Simulation summary

SiO2 (P212121, orthorhombic), Au substitutional on Si (site 2 of 2), 1 out of 16
functional: DFT (LDA)
total spin moment ms of the cell: 1 μ_B
highest spin moment of any atom: 0.264 μ_B

hexagonal GdInO3, Ga substitutional on In, 1 out of 6
functional: DFT-PBEsol
total spin moment ms of the cell: 42 μ_B
highest spin moment of any atom: 6.863 μ_B

Rb2PtH6 (Fm-3m, cubic), neutral vacancy on the Rb sublattice, 36-atom simulation cell
functional: DFT (LDA)
total spin moment ms of the cell: 0.983 μ_B
highest spin moment of any atom: 0.033 μ_B

CsKSiH6 (F-43m, cubic), Sb substitutional on Si, 1 out of 8
functional: DFT (LDA)
remark: doubtful
total spin moment ms of the cell: 0.218 μ_B
highest spin moment of any atom: 0.026 μ_B

epsilon-FeSi (P213), Bi substituting for Si, 1 in 16
functional: OFR2
remark: doubtful: the moment doesn't fit the electron count, so bands are partly filled on this k-mesh
total spin moment ms of the cell: 13.59 μ_B
highest spin moment of any atom: 1.109 μ_B

orthorhombic ZnGeN2, Nb substitutional on Zn, 1 out of 8
functional: DFT-PBEsol
remark: doubtful: the moment doesn't fit the electron count, so bands are partly filled on this k-mesh
total spin moment ms of the cell: 1.819 μ_B
highest spin moment of any atom: 0.860 μ_B

CdZn3SeTe3 (R3m), Bi substituting for Te (site 3 of 3), 1 in 12
functional: DFT (r2SCAN)
remark: doubtful: the moment doesn't fit the electron count, so bands are partly filled on this k-mesh
total spin moment ms of the cell: 0.776 μ_B
highest spin moment of any atom: 0.175 μ_B

ordered HfSnS2.5Se1.5 (P3m1, trigonal), Al substitutional on Sn (next to 3 S and 3 Se), 1 out of 6
functional: r2SCAN+D3(BJ)
remark: doubtful
total spin moment ms of the cell: 0.132 μ_B
highest spin moment of any atom: 0.034 μ_B

CaV2O6 (C2/m, monoclinic), Sn substitutional on vanadium, 1 out of 6
functional: DFT (r2SCAN)
total spin moment ms of the cell: 1 μ_B
highest spin moment of any atom: 0.843 μ_B

Bi2InS4I (C2/m), Sb substituting for S (next to 1 Bi and 2 In), 1 in 24
functional: OFR2
total spin moment ms of the cell: 1.003 μ_B
highest spin moment of any atom: 0.138 μ_B

RhAlCl6, Ni substitutional on Rh in a sheet, 1 out of 4
functional: GAM
total spin moment ms of the cell: 1 μ_B
highest spin moment of any atom: 0.995 μ_B

perovskite CuSeO3, Te substitutional on Se, 25% Te-doped
functional: mTASK
total spin moment ms of the cell: 4 μ_B
highest spin moment of any atom: 0.687 μ_B

BiCo2F9 (P321), Cl substituting for F (next to 1 Co), 1 in 27
functional: r2SCAN+rVV10
remark: not the ground state
total spin moment ms of the cell: 24 μ_B
highest spin moment of any atom: 3.190 μ_B

CaI2 (R-3m, rhombohedral), neutral Ca self-interstitial, 36-atom simulation cell
functional: TASK
remark: doubtful: the moment doesn't fit the electron count, so bands are partly filled on this k-mesh
total spin moment ms of the cell: 0.999 μ_B
highest spin moment of any atom: 0.114 μ_B

ordered PbZr0.5Ti0.5O3 (Cm, monoclinic), N substitutional on O (next to 2 Zr), 1 out of 18
functional: r2SCAN+rVV10
total spin moment ms of the cell: 1 μ_B
highest spin moment of any atom: 0.683 μ_B

HCrO2 (Cc), neutral O interstitial, 32-atom cell
functional: MS-PBEl
total spin moment ms of the cell: 0.001 μ_B
highest spin moment of any atom: 2.842 μ_B

ZrGe2N4 (R3m, rhombohedral), In substitutional on Ge (3-fold site), 1 out of 8
functional: DFT (LDA)
remark: doubtful
total spin moment ms of the cell: 0.415 μ_B
highest spin moment of any atom: 0.017 μ_B

K2SnZrSe4 (P2/m, monoclinic), neutral Se self-interstitial, 32-atom simulation cell
functional: vdW-DF2
total spin moment ms of the cell: 0.001 μ_B
highest spin moment of any atom: 0.000 μ_B

Mg2CdSe3 (Cc, monoclinic), As substitutional on Se (site 2 of 3), 1 out of 18
functional: WC
total spin moment ms of the cell: 1 μ_B
highest spin moment of any atom: 0.528 μ_B

Mn2GeBr6 (C2/m, monoclinic), Se substitutional on Br (next to 2 Ge and 1 Mn), 1 out of 24
functional: DFT (LDA)
total spin moment ms of the cell: 39 μ_B
highest spin moment of any atom: 4.576 μ_B

ordered In0.25Al0.75P0.625As0.375 (P3m1, trigonal), neutral In on the P site (site 5 of 5), 48-atom simulation cell
functional: DFT (r2SCAN)
remark: doubtful: the moment doesn't fit the electron count, so bands are partly filled on this k-mesh
total spin moment ms of the cell: 1.75 μ_B
highest spin moment of any atom: 0.245 μ_B

CaSiN2 (Pna21, orthorhombic), C substitutional on N (site 1 of 2), 1 out of 16
functional: PBEsol+SOC
total spin moment ms of the cell: 1 μ_B
highest spin moment of any atom: 0.295 μ_B
largest magnitude of the atomic orbital moment μL: 0.001 μ_B

Li2FeBr4 (Cmmm), In substituting for Fe, 1 in 4
functional: TASK
remark: doubtful: the moment doesn't fit the electron count, so bands are partly filled on this k-mesh
total spin moment ms of the cell: 12.26 μ_B
highest spin moment of any atom: 3.614 μ_B

PbSe2 (I4/mcm, tetragonal), vanadium substitutional on Pb, 25% V-doped
functional: TM
remark: doubtful: the moment doesn't fit the electron count, so bands are partly filled on this k-mesh
total spin moment ms of the cell: 2.704 μ_B
highest spin moment of any atom: 2.218 μ_B